Simulation summary

Ga<sub>3</sub>NP<sub>2</sub> (Imm2, orthorhombic), (010)-oriented surface, 10.9 Å thick film
functional: HSE
theoretical band gap: 1.16 eV

CoNi<sub>5</sub> (Cmmm, orthorhombic), (100)-oriented surface, 10.4 Å thick film
functional: HSE
theoretical band gap: 0.00 eV

LaTe<sub>3</sub>Zr (C2/m, monoclinic), (100)-oriented surface, 12.6 Å thick film
functional: HSE
theoretical band gap: 0.00 eV

Nb<sub>5</sub>V (C2/m, monoclinic), (010)-oriented surface, 6.8 Å thick film
functional: HSE
theoretical band gap: 0.00 eV